MgF2(110), ligand transfer F* + SiCl2(CH3)2 → Cl* + SiFCl(CH3)2, which hands Cl to a top Mg atom (originally bonded to 5 F), periodic surface cell, 1.58 nm² in area; RPBE//r²SCAN+rVV10 (remark: not checked against measurements; the ligand ends on another atom); reaction energy (from the most strongly bound state found to the separated products) 0.36 eV
In-Ga-O in the amorphous phase (In:Ga at. ratio 1:1), In atom (neighbours O at 2.04, 2.09, 2.13, 2.14 and 2.18 Å; nearest metal Ga at 2.94 Å; 4.82 Å from the defect) at an O vacancy holding one H (charge 0; as H on metal; the missing O was bonded to 2 In and 1 Ga; nearest metals Ga at 2.0 Å, In at 2.0 Å, In at 2.1 Å, In at 3.7 Å and Ga at 3.7 Å); LAK on r²SCAN geometries (remark: not checked against measurements; a learned potential made the glass; it may ionize in a larger cell; the isotropic part lacks core polarization; this form is never the stable one in HSE06); isotropic ¹¹⁵In hyperfine coupling 91.0 MHz; principal ¹¹⁵In hyperfine value (smallest in size) 89.0 MHz; principal ¹¹⁵In hyperfine value (middle in size) 90.0 MHz; principal ¹¹⁵In hyperfine value (largest in size) 93.0 MHz
reaction Ir(EtCp)(chd)* → Ir(EtCp)* + chd* on Ir(211) precovered with 7.7 NH per nm², 1.82 nm² cell, chd: 1,3-cyclohexadiene; harmonic transition-state theory on r²SCAN+rVV10//rev-vdW-DF2 (remark: the same calculation in rev-vdW-DF2 missed its lab check on clean surfaces' barriers; the barrier may be too high, as the path starts above the reactants' lowest state; may be too fast, as any rise to the separated fragments isn't counted); log10 of the reaction probability per collision from the gas (300 °C, if the layer doesn't block it) 0.0
HCOOH* → CHOH* + O* on Mo(110) precovered with 10.7 CO/nm², slab area 1.12 × 10⁻¹⁴ cm² per cell; r²SCAN+rVV10//rev-vdW-DF2 (remark: the same calculation in rev-vdW-DF2 missed its lab check on clean surfaces' barriers); activation barrier from the adsorbed reactant 0.76 eV; reverse activation barrier from the separately adsorbed products 1.46 eV; energy of the transition state less that on the clean surface, both relative to the gas 1.30 eV